First-principles data

Within PBE0-D3(BJ)//ωB97X-D3(BJ), the protolytic cleavage of a ligand from MoCl₄ by HN(CH₃)₂ yielding Mo(N(CH₃)₂)Cl₃ and HCl in the gas phase (remark: the same calculation in ωB97M-V missed its lab check on transition metals' reaction enthalpies) is found to have a reaction enthalpy ΔH_r (298 K) of 10.5 kJ/mol.

Within ωB97M(2)//PBE0-D3(BJ), the gas-phase reaction GaH2Ph → GaH + C6H6 (remark: not checked against measurements) is found to have a ΔrH(298 K) of 64.6 kJ/mol.

Within ωB97M-V//ωB97X-D3(BJ), the vapor-phase conversion of NbF₅ and Al(CH₃)₂Cl into NbClF₄ and Al(CH₃)₂F by exchange of ligands (remark: not checked against measurements) is found to have a reaction enthalpy ΔH_r (298 K) of 8.2 kJ/mol, a Δ_rG(100 °C, 1 bar) of 4.4 kJ/mol, a Δ_rG(200 °C, 1 bar) of 3.4 kJ/mol, a Δ_rG(300 °C, 1 bar) of 2.5 kJ/mol and a Δ_rG(400 °C, 1 bar) of 1.6 kJ/mol.

the gas-phase reaction MnCp2 + HF → MnCpF + CpH was studied in CCSD(T)//PBE0-D3(BJ) (remark: not checked against measurements; a ground state's spin is unsure), where its ΔrH(298 K) equals -8.5 kJ/mol.